Formula, Space group, Case, Functional, Result
CdI2-type hafnium diselenide, -, "antimony dopant on a hafnium site, 1-in-9 replacement", rVV10, substitution energy 3.77 eV
ZrS2I2, P-1, "2D slab, 3-layer stack", HISS, computed minimum direct band gap 2.576 eV